Compound & Space group & Method & Result \\
\hline
Ag3VCl7 & Cm & r2SCAN+U+rVV10 shifted to the HSE06 gap & refractive index at long wavelengths 2.37; electronic permittivity 5.64; refractive index at 589 nm 1.84; birefringence at long wavelengths 0.154; birefringence at 589 nm 0.248; onset of direct absorption at 1 per μm 1.47 eV \\
Ba4PuNb3O12 & Im-3m & r2SCAN+U & mean Bader charge (Ba) 1.58 e; mean Bader charge (Pu) 2.07 e; mean Bader charge (Nb) 2.58 e; mean Bader charge (O) -1.34 e \\
MgPaUO6 & P-31c & r2SCAN & quadrupole coupling size (O) 1.24 MHz; highest NQR line (O) 0.353 MHz \\
SbB3O6 & C2 & r2SCAN shifted to the HSE06 gap & refractive index at long wavelengths 1.79; electronic permittivity 3.19; refractive index at 589 nm 1.81; birefringence at long wavelengths 0.154; birefringence at 589 nm 0.166; Abbe number 41 \\